crystal; system; theory; remark; total electron-impact ionization cross section at 12 eV [Å²]; total electron-impact ionization cross section at 15 eV [Å²]; total electron-impact ionization cross section at 20 eV [Å²]; total electron-impact ionization cross section at 30 eV [Å²]; total electron-impact ionization cross section at 50 eV [Å²]; total electron-impact ionization cross section at 70 eV [Å²]
gaseous GeMe2(OH)2; name: dihydroxydimethylgermane; binary-encounter-Bethe (BEB) theory on Hartree-Fock orbitals with an ωB97M-V threshold; not checked against measurements; 0.178; 0.835; 3.36; 7.38; 11.0; 11.9
gaseous ZrBr4; name: zirconium tetrabromide; binary-encounter-Bethe (BEB) theory on Hartree-Fock orbitals with an ωB97M-V threshold; "not checked against measurements; Hartree-Fock's electronic state may differ from DFT's"; 0.489; 3.37; 8.57; 14.4; 18.4; 18.8
gaseous AlH2Cl; name: chlorodihydridoaluminium; binary-encounter-Bethe (BEB) theory on Hartree-Fock orbitals with an ωB97M-V threshold; not checked against measurements; 0.114; 1.02; 2.96; 5.30; 6.85; 6.95
gaseous N(OH); name: hydroxonitrogen; binary-encounter-Bethe (BEB) theory on Hartree-Fock orbitals with an ωB97M-V threshold; not checked against measurements; 0.0576; 0.202; 0.683; 1.69; 2.77; 3.17
gaseous ClOF; name: fluorooxochlorine; binary-encounter-Bethe (BEB) theory on Hartree-Fock orbitals with an ωB97M-V threshold; not checked against measurements; 0.0913; 0.356; 0.982; 2.51; 4.17; 4.83
gaseous CF3C≡CH; name: 3,3,3-trifluoropropyne; binary-encounter-Bethe (BEB) theory on Hartree-Fock orbitals with an ωB97M-V threshold; not checked against measurements; 0.00348; 0.525; 1.42; 3.66; 6.24; 7.25
gaseous AcOH; name: acetic acid; binary-encounter-Bethe (BEB) theory on Hartree-Fock orbitals with an ωB97M-V threshold; not checked against measurements; 0.0864; 0.387; 1.54; 3.88; 6.23; 7.03
gaseous HfCl3(OSiMe3); name: trichloro(trimethylsiloxo)hafnium; binary-encounter-Bethe (BEB) theory on Hartree-Fock orbitals with an ωB97M-V threshold; "not checked against measurements; Hartree-Fock's electronic state may differ from DFT's"; 0.302; 2.15; 8.17; 16.5; 23.3; 24.8
gaseous PFBr2; name: dibromofluorophosphine; binary-encounter-Bethe (BEB) theory on Hartree-Fock orbitals with an ωB97M-V threshold; not checked against measurements; 0.340; 1.88; 4.50; 8.00; 10.7; 11.2
gaseous TiCl3I; name: trichloroiodotitanium; binary-encounter-Bethe (BEB) theory on Hartree-Fock orbitals with an ωB97M-V threshold; "not checked against measurements; Hartree-Fock's electronic state may differ from DFT's"; 0.767; 2.59; 6.96; 12.2; 16.1; 16.6
gaseous HfCl3(OAc); name: (acetato)trichlorohafnium; binary-encounter-Bethe (BEB) theory on Hartree-Fock orbitals with an ωB97M-V threshold; "not checked against measurements; Hartree-Fock's electronic state may differ from DFT's"; 0.0753; 1.43; 5.47; 11.5; 16.8; 18.3
gaseous NH2F; name: fluoroamine; binary-encounter-Bethe (BEB) theory on Hartree-Fock orbitals with an ωB97M-V threshold; not checked against measurements; 0.0315; 0.227; 0.663; 1.74; 2.92; 3.38
gaseous HfH3(SH); name: trihydrido(sulfanyl)hafnium; binary-encounter-Bethe (BEB) theory on Hartree-Fock orbitals with an ωB97M-V threshold; "not checked against measurements; Hartree-Fock's electronic state may differ from DFT's"; 0.298; 1.95; 4.63; 7.62; 9.42; 9.54
gaseous InCl3(NHMe2); name: trichloro(dimethylamine)indium; binary-encounter-Bethe (BEB) theory on Hartree-Fock orbitals with an ωB97M-V threshold; not checked against measurements; 0.357; 2.63; 7.14; 13.5; 19.0; 20.3
gaseous MoO2ClI; name: chloroiododioxomolybdenum; binary-encounter-Bethe (BEB) theory on Hartree-Fock orbitals with an ωB97M-V threshold; "not checked against measurements; Hartree-Fock's electronic state may differ from DFT's"; 0.599; 1.97; 5.00; 9.23; 12.6; 13.4
gaseous OEt; name: ethoxyl radical; binary-encounter-Bethe (BEB) theory on Hartree-Fock orbitals with an ωB97M-V threshold; "not checked against measurements; a structure keeps a stray imaginary mode"; 0.0712; 0.373; 1.58; 3.76; 5.83; 6.44